Computed values

GaAs (F-43m) at a substitutional C doping level of 8.1×10²⁰ cm⁻³ (As-site dopant fraction x = 3.7%) (periodic array of neutral dopants, at the undoped r2SCAN lattice, no spin-orbit coupling) was studied in HSE06 on r²SCAN geometries (remark: not checked against measurements), where its hole Fermi energy E_v − E_F of the undoped host at equal hole density in the rigid-band approximation equals 0.255 eV and its g(E_F) of the undoped host in the rigid-band model at equal hole concentration equals 5e+21 per eV per cm³.
Within r²SCAN+rVV10, a t-Hf0.5Zr0.5O2 (100) slab in vacuum (P42/nmc, 3 cation layers) (indexed on a 3.6 × 3.6 × 5.2 Å cell, Hf and Zr in alternate planes, bare) (remark: not checked against measurements; the film left that phase as it relaxed, and what it became depends on the search) is found to have a cation interlayer distance d_1,2, counted from the higher-vacuum-level face of 1.646 angstrom and a cation interlayer distance d_2,3, counted from the higher-vacuum-level face of 1.663 angstrom.
Within r²SCAN on r²SCAN+rVV10 geometries, one HF molecule in porous methylated silica glass (SiCOH) containing two CH3 groups per three Si (modeled by Si27C18O45H54) (at one cell's bottleneck, centred 2.26 Å from the nearest atom of the undisturbed glass, closest contact H to H 2.10 Å) (remark: not checked against measurements; the glass is a bond-switching model; one of the path's saddles is unconfirmed, so the barrier may be too low; a lower path may be missing) is found to have an E_TS − E_gas for permeation (TS: highest point of the easiest path through the glass, gas: free-gas reference state) of -0.19 eV and an activation energy for diffusion, from the most stable site to the top of the easiest path through the glass of 0.25 eV.
Cleavage along a (111) plane doped with Ga at Cu sites in Cu (Fm-3m) (4.52 Ga per nm² or 1 per 4 primitive cells of the plane, neutral cell, cut between atomic planes 2.06 Å apart) was studied in RPBE on rescaled r²SCAN geometries (remark: not checked against measurements), where its Griffith work of fracture after relaxation (both fracture surfaces together) equals 1.936 J m-2.
A Ga atom (bonded to 5 O at 1.89 to 2.01 Å) in amorphous Ga2O3 (defect-free, quenched sample 1) was studied in r²SCAN with semicore states (remark: such values missed their lab check; a learned potential made the glass), where its ⁷¹Ga quadrupole coupling constant (C_Q) equals 12.5 MHz.
Within B2GP-PLYP-D3(BJ)//ωB97X-D3(BJ), the gas-phase ion-pair formation e⁻ + W(NtBu)2(NMe2) → W(NtBu)(NMe2)⁻ + NtBu⁺ (rearranged) + e⁻ (remark: not checked against measurements; a ground state's spin is unsure) is found to have a thermochemical onset at 0 K of 11.13 eV.
Within scalar-relativistic MP2, a single gas-phase pair of neutral H and Ga atoms (lowest electronic state found, relative to the separate atoms) (remark: not checked against measurements) is found to have a potential energy of interaction with the atoms 0.6 Å apart of 40.01 eV, a potential energy of interaction with the atoms 0.7 Å apart of 23.85 eV, a potential energy of interaction with the atoms 0.8 Å apart of 13.88 eV, a potential energy of interaction with the atoms 0.9 Å apart of 7.531 eV, a potential energy of interaction with the atoms 1 Å apart of 3.459 eV and a potential energy of interaction with the atoms 1.1 Å apart of 0.861 eV.
The reaction C2H3O2* + H* → AcOH at a full inhibitor layer of acetic acid (bound by AcOH + NH2* → C2H3O2* + NH3; 4.3 per nm²) on amorphous Si3N4 with surface densities of 4.3 NH2 and 4.3 NH per nm² (1.16 nm² cell) was studied in r²SCAN+rVV10 (remark: one patch of a glass that a learned potential made; the saddle may be that of another motion; the slab has a lower form), where its H–O separation at the saddle point for the bond that forms equals 0.99 angstrom, its d_TS(N–H) of the bond cleaved in the reaction equals 2.53 angstrom, its d_TS(O–Si) of the bond cleaved in the reaction equals 3.29 angstrom, its lower bound on ν_imag of the transition state equals 166 cm-1 and its ZPE correction to the barrier equals 0.00 eV.
a 4-layer stack of MoSe2 in AbA BcB AbA BcB stacking (sites lettered from the bottom, anions in capitals, in an applied vertical field D/ε0, positive upward, atoms held fixed, steps are vacuum above minus below, without the applied field's own drop) was studied in DFT-LDA (remark: not checked against measurements), where its ΔV at D/ε_0 = -2 V/nm equals -4589.6 mV, its ΔV at D/ε_0 = -1 V/nm equals -2329.7 mV, its ΔV at D/ε_0 = -0.4 V/nm equals -974.1 mV, its ΔV at D/ε_0 = 0 V/nm equals -70.2 mV, its ΔV at D/ε_0 = 0.4 V/nm equals 833.8 mV and its ΔV at D/ε_0 = 1 V/nm equals 2189.4 mV.
a ferroelectric o-phase (Pca21) Hf0.5Zr0.5O2 (001) layer between two grounded W (110) contacts (8 cation planes thick, ordered alloy, bcc W strained to fit the film, abrupt single-domain model, polarization counted from cubic fluorite, with 1/2 O removed and 1/2 F added for each outermost cation at its top interface, polarized away from the top interface) was studied in RPBE on r²SCAN+rVV10 geometries (remark: not checked against measurements), where its shift in the top-electrode electron injection barrier, referenced to the stoichiometric interface equals -0.23 eV.
the gas-phase dissociative ionization e⁻ + SnCl2(OMe2) → SnCl2 + Me2O⁺ + 2 e⁻ was studied in ωB97M-V//ωB97X-D3(BJ) (remark: not checked against measurements), where its thermochemical onset at 0 K equals 10.49 eV.
the ligand-exchange pathway from Ir(CH2CHCH2)(CO)3 + Si2H6 to IrH(CO)3 + CH2CHCH2SiH2SiH3 in the gas phase was studied in transition-state theory with Eckart tunneling on r²SCAN-D4//ωB97X-D3(BJ) (remark: not checked against measurements; part of the path wasn't followed, so the barrier may be higher; one step's saddle wasn't found in DFT), where its log10 of the high-pressure-limit rate constant (cm³ molecule⁻¹ s⁻¹) at 100 °C equals -27.9, its log10 of the high-pressure-limit rate constant (cm³ molecule⁻¹ s⁻¹) at 200 °C equals -25.1, its log10 of the high-pressure-limit rate constant (cm³ molecule⁻¹ s⁻¹) at 300 °C equals -23.3 and its log10 of the high-pressure-limit rate constant (cm³ molecule⁻¹ s⁻¹) at 400 °C equals -21.9.
A Ga atom (bonded to 4 O; to 5 O without the defect; 2.45 Å from the defect) at an O vacancy holding one H (charge -1; as H on metal; the missing O was bonded to 1 In, 2 Ga and 1 Zn; nearest metals Ga at 1.8 Å, In at 2.5 Å, Ga at 2.5 Å, Zn at 2.7 Å and Zn at 2.9 Å) in amorphous InGaZnO4 of low density (5.53 g/cm³) was studied in LAK on r²SCAN geometries (remark: such values missed their lab check; a learned potential made the glass; it may ionize in a larger cell; metals trap two of the electrons, and in HSE06 such forms are almost never as stable as charge +1; includes a lasting rearrangement of the glass), where its ⁷¹Ga quadrupole coupling constant (C_Q) equals 20.1 MHz.
Within RPBE, titanium silicide (TiSi2) (Fddd) (C54 structure, axes b < a < c, in compression along [001], other stresses relaxed) (remark: past the first instability in r2SCAN) is found to have a true stress in compression at 16% strain of 75.6 GPa, a true stress in compression at 17% strain of 76.5 GPa, a true stress in compression at 17.5% strain of 75.0 GPa and a true stress in compression at 18% strain of 72.4 GPa.
B2 LaMg (Pm-3m) (r2SCAN structure) was studied in r²SCAN + SOC, where its ballistic conductance per unit area across the (001) plane equals 0.408 ×10¹⁵ S/m², its ballistic conductance per unit area across the (110) plane equals 0.471 ×10¹⁵ S/m² and its ballistic conductance per unit area across the (111) plane equals 0.493 ×10¹⁵ S/m².
the gas-phase dissociative electron attachment e⁻ + TiF(OH) → TiF⁻ + OH was studied in PBE0-D3(BJ)//ωB97X-D3(BJ) (remark: not checked against measurements), where its thermochemical onset at 0 K equals 4.27 eV.
the gas-phase EI fragmentation pathway N2H + e⁻ → N2 + H⁺ + 2e⁻ (parent molecule: diazenyl radical) was studied in CCSD(T)//ωB97X-D3(BJ) (remark: not checked against measurements; the neutral has a lower form), where its thermochemical onset at 0 K equals 13.20 eV.
The reaction O-H* + MoO2Cl2 → O-MoO2Cl* + HCl at a full inhibitor layer of trimethoxy(propyl)silane (bound by Si(nPr)(OMe)3 + H* → SiC5H13O2* + CH4O; 2.5 per nm²), less one molecule per cell, on a-HfO2 slab with 6.7 surface OH per nm² (1.19 nm² cell, gas at 10 Pa) was studied in transition-state theory on HSE06-D3(BJ)//r²SCAN+rVV10 (remark: not checked against measurements; an unconfirmed saddle; one patch of a glass that a learned potential made; with estimated vibrations), where its activation energy of the reaction from the adsorbed state, from the local Arrhenius slope at 400 °C equals 0.82 eV, its log10 of the rate constant from the adsorbed state in s⁻¹ at 400 °C equals 7.1, its decadic logarithm of the reverse reaction rate constant, k in s⁻¹, at 400 °C equals 10.8 and its log10 γ (γ = reaction probability per collision) at 400 °C equals 0.0.
Within RPBE//rev-vdW-DF2, the dissociation of adsorbed CH3O to adsorbed HCHO and H on Sc/Si-terminated ScSi(010) (unit cell with c < a < b) is found to have an activation barrier relative to the adsorbed reactant of 1.40 eV.
Within DFT (PBEsol), the perovskite polymorph of BaTiO3 (stress-free, space group R3m, pseudocubic axes a ≤ b ≤ c, single domain at 0 K and fixed strain) (remark: the same calculation in r2SCAN+rVV10 missed its lab check; the cell is polar, so this may be a frozen ferroelectric's response) is found to have a static dielectric tensor component ε_aa of 56.2, a static dielectric constant along b of 56.2 and a static permittivity parallel to the c axis of 55.3.
adsorbed Al(C2H5)3 on Al-terminated RuAl(100) carrying 15.8 pre-adsorbed O per nm² (1.07 nm² cell) was studied in rev-vdW-DF2 (remark: the surface itself rearranges; an adsorbed state may be short-lived; it may split as it lands; may include a further rebuilding of the surface), where its shortest Al-Al bond length at the adsorbate/surface interface equals 2.73 angstrom, its d_min(C–Al), adsorbate C to surface Al equals 2.18 angstrom, its longest Al-C bond length in the adsorbate equals 2.22 angstrom and its longest carbon-carbon bond length in the adsorbate equals 1.57 angstrom.
Within LAK on r²SCAN geometries, a Zn atom (bonded to 4 O; 2.45 Å from the defect) at interstitial H (charge -1; as H on metal; nearest metals In at 1.7 Å, In at 2.1 Å, Zn at 2.5 Å, In at 3.2 Å and In at 3.4 Å) in amorphous 2:1:1 indium-gallium-zinc oxide (remark: such values missed their lab check; a learned potential made the glass; usually not the lowest form at this charge; includes a lasting rearrangement of the glass) is found to have a zinc-67 quadrupolar coupling C_Q of -15.9 MHz.
Within rev-vdW-DF2//r²SCAN+rVV10, the reaction [C6H6N]* + TiCl4 → Cl* + [C6H6N]TiCl3 at a full inhibitor layer of aniline (bound by aniline → C6H6N* + ½ H2; 4.5 per nm²) on clean (100)-oriented TiN surface (1.78 nm² cell) (remark: not checked against measurements; from a constrained structure, not a true saddle; its electronic state is in doubt; the true top may be higher) is found to have an E_a from the adsorbed state of 2.71 eV.
Within hybrid DFT (HSE06), Zr incorporated on the Al sublattice in cubic AlSb (remark: spin-orbit coupling matters here, and is left out; less sure for a partly filled d or f shell; this method missed its lab check) is found to have a donor level (+1/0) above E_v of 0.80 eV, a donor level (+1/0) below E_c of 0.96 eV, an acceptor level (0/-1) above E_v of 1.38 eV and an acceptor level (0/-1) below E_c of 0.38 eV.
Al(CH2CHCH2)Cl(a) → AlCl(a) + CH2CHCH2(a), RhAl(110), Al/Rh termination was studied in harmonic transition-state theory on r²SCAN+rVV10//rev-vdW-DF2 (remark: the same calculation in rev-vdW-DF2 missed its lab check on barriers), where its log10 k_f(200 °C) in s⁻¹ equals 10.3, its log10 k_f(300 °C) in s⁻¹ equals 10.6, its log10 k_f(400 °C) in s⁻¹ equals 10.8 and its log10 of the reverse rate constant in s⁻¹ at 300 °C, per site at unit coverages equals 7.3.
A vacancy of Si next to interstitial Li in α-quartz SiO2 (P3221) (charge -2, spin 1/2, about C1 symmetry, nucleus: Si with 4 O at 1.60 to 1.64 Å, 1.6 Å from the atom with the most spin) was studied in PBEsol on HSE06 geometries (remark: HSE06, which gave the structure, may spread the hole too far), where its Voronoi spin population of the atom equals 0.006 electrons.
Within DD-PBE0, a substitutional chlorine impurity (Cl_O) in an amorphous oxide of In and Ga in the atomic ratio 1:1 (at an O site originally bonded to Ga at 1.83 Å, In at 2.09 Å, In at 2.10 Å, Fermi level at the conduction band minimum, against ½Cl2 and ½O2) (remark: a learned potential made the glass; not checked against measurements; one site in one model) is found to have a charged-state formation energy (q = +1) of 2.57 eV.
Within rev-vdW-DF2, BHCl2 adsorbed on Co(0001) is found to have a d_min(Cl–Co), adsorbate Cl to surface Co of 2.40 angstrom, a d_min(B–Co), adsorbate B to surface Co of 2.03 angstrom, a d_min(H–Co), adsorbate H to surface Co of 1.69 angstrom, a Cl–B bond length in the adsorbate of 1.88 angstrom and a B–H bond length in the adsorbate of 1.30 angstrom.
Within DFT (r2SCAN), H interstitial (H_i) near the interface, m-HfO2(001) on a-SiO2 (1.6 Å into the amorphous SiO2 from interface 1, bonded to 1 O at charge +1, bonded to 1 Si at charge -1) (remark: one site in one model; shallow levels aren't counted; includes a wider rearrangement of the stack) is found to have a q_stable at E_F = E_VBM of monoclinic HfO2 of 1 e and a defect charge state favoured when the Fermi level sits at the conduction-band minimum of m-HfO2 of -1 e.
Within r²SCAN+rVV10, HfO2 with the monoclinic P21/c structure, Yb acceptors on 6.25% of the cation sublattice, O-site vacancies (1.56%) providing charge compensation (stress-free, one quasi-random Hf30Yb2O63 cell) is found to have an ECN of Yb of 6.3, a d_mean(Yb), bond length of 2.209 angstrom, an ECN of Hf of 6.7, a d_mean(Hf), bond length of 2.125 angstrom, an ECN of O of 3.4 and a d_mean(O), bond length of 2.129 angstrom.
Within r²SCAN+rVV10, single Pt adatom on a freestanding 1T-HfS2 monolayer (remark: not checked against measurements) is found to have a binding energy of the free neutral atom to the sheet (positive if bound) of 4.63 eV.
Within PW6B95-D3(BJ)//ωB97X-D3(BJ), the ligand-exchange pathway from HfI4 + Si2H6 to HfHI3 + SiH3SiH2I in the gas phase (remark: not checked against measurements; the saddle lies below the separated products) is found to have an activation enthalpy ΔH‡ at 298 K for the singlet pathway from isolated reactants of 77.3 kJ mol⁻¹.